r2SCAN predicts that the complex formed by two interstitial oxygen atoms in cobalt metal (Co) in Fm-3m (108-site supercell, 4.30 Å apart, sharing no host neighbours, each O beside 6 Co, parallel moments) has a relaxation volume change ΔV_rel on pairing of 0.1 Å^3, a maximum displacement d_max of the host atoms of 0.18 angstrom, a Bader charge on O of -1.16 e and a shortest O-Co interatomic distance of 1.92 angstrom.

r2SCAN gives the Al_Ir + H_i defect complex in iridium (Ir) in Fm-3m (108-site supercell, 2.14 Å apart, sharing 4 host neighbours, H beside 5 Ir) a relaxation volume change ΔV_rel on pairing of 0.0 Å^3, a maximum displacement d_max of the host atoms of 0.06 angstrom, a Bader charge on Al of 2.25 e, a shortest Al-Ir interatomic distance of 2.66 angstrom, an off-center displacement of Al of 0.08 angstrom and a Bader charge on H of -0.06 e.

r2SCAN gives the complex formed by two interstitial nitrogen atoms in elemental ruthenium (Ru) in P63/mmc (96-site supercell, 2.58 Å apart, sharing 3 host neighbours, each N beside 6 Ru) a relaxation volume change ΔV_rel on pairing of 0.1 Å^3, a maximum displacement d_max of the host atoms of 0.17 angstrom, a Bader charge on N of -1.07 e and a shortest N-Ru interatomic distance of 1.94 angstrom.

r2SCAN predicts that the Ti_Al + O_i defect complex in aluminium (Al) in Fm-3m (108-site supercell, 2.04 Å apart, sharing 3 host neighbours, O beside 3 Al) has a relaxation volume change ΔV_rel on pairing of 1.6 Å^3, a maximum displacement d_max of the host atoms of 0.16 angstrom, a Bader charge on Ti of 1.05 e, a shortest Ti-Al interatomic distance of 2.75 angstrom, an off-center displacement of Ti of 0.12 angstrom and a Bader charge on O of -1.77 e.

r2SCAN gives the In-Pd complex formed by replacing two Ag atoms with one In and one Pd in metallic silver (Ag) in Fm-3m (108-site supercell, 2.79 Å apart, on lattice sites 2.90 Å apart, sharing 4 host neighbours) a relaxation volume change ΔV_rel on pairing of 0.2 Å^3, a maximum displacement d_max of the host atoms of 0.04 angstrom, a Bader charge on In of 0.51 e, a shortest In-Ag interatomic distance of 2.90 angstrom, an off-center displacement of In of 0.08 angstrom and a Bader charge on Pd of -0.29 e.

r2SCAN predicts that the Zn_Cu + N_i defect complex in copper (Cu) in Fm-3m (108-site supercell, 3.16 Å apart, sharing 3 host neighbours, N beside 6 Cu) has a relaxation volume change ΔV_rel on pairing of -0.2 Å^3, a maximum displacement d_max of the host atoms of 0.13 angstrom, a Bader charge on Zn of 0.28 e, a shortest Zn-Cu interatomic distance of 2.52 angstrom, an off-center displacement of Zn of 0.05 angstrom and a Bader charge on N of -1.21 e.

r2SCAN gives the F_i-O_i defect pair in copper dialuminide (CuAl2) in I4/mcm (θ phase structure, 96-site supercell, 2.94 Å apart, sharing no host neighbours, F beside 2 Al, O beside 4 Al) a relaxation volume change ΔV_rel on pairing of -1.9 Å^3, a maximum displacement d_max of the host atoms of 0.37 angstrom, a shortest F-Al interatomic distance of 1.83 angstrom and a shortest O-Al interatomic distance of 1.93 angstrom.

r2SCAN gives the H-N pair (interstitial H and interstitial N) in Mo in Im-3m (108-site supercell, 3.89 Å apart, sharing 1 host neighbour, H beside 4 Mo, N beside 6 Mo) a relaxation volume change ΔV_rel on pairing of -0.1 Å^3, a maximum displacement d_max of the host atoms of 0.37 angstrom, a Bader charge on H of -0.54 e, a shortest H-Mo interatomic distance of 1.82 angstrom, a Bader charge on N of -1.52 e and a shortest N-Mo interatomic distance of 1.94 angstrom.

r2SCAN gives the N_i-O_i defect pair in elemental rhodium (Rh) in Fm-3m (108-site supercell, 3.32 Å apart, sharing 1 host neighbour, N beside 6 Rh, O beside 4 Rh) a relaxation volume change ΔV_rel on pairing of 0.3 Å^3, a maximum displacement d_max of the host atoms of 0.28 angstrom, a Bader charge on N of -0.88 e, a shortest N-Rh interatomic distance of 1.94 angstrom, a Bader charge on O of -0.85 e and a shortest O-Rh interatomic distance of 1.91 angstrom.

r2SCAN gives the defect pair formed by two off-centre C-on-Ni substitutionals in nickel monoaluminide (NiAl) in Pm-3m (CsCl type structure, 108-site supercell, 3.62 Å apart, on lattice sites 4.96 Å apart, sharing 1 host neighbour, each C beside 1 Ni and 4 Al) a relaxation volume change ΔV_rel on pairing of 0.8 Å^3, a maximum displacement d_max of the host atoms of 0.25 angstrom, a Bader charge on C of -2.43 e, a shortest C-Ni interatomic distance of 1.93 angstrom and an off-center displacement of C of 1.19 angstrom.

r2SCAN gives the Al-O pair (Al on Si's site and O off-centre on a vacant Ni site) in NiSi in Pnma (MnP type structure, 96-site supercell, 1.85 Å apart, on lattice sites 2.31 Å apart, sharing no host neighbours, O beside 2 Si) a relaxation volume change ΔV_rel on pairing of -0.8 Å^3, a maximum displacement d_max of the host atoms of 0.31 angstrom, a Bader charge on Al of 1.99 e, a shortest Al-Ni interatomic distance of 2.36 angstrom, an off-center displacement of Al of 0.29 angstrom and a Bader charge on O of -1.74 e.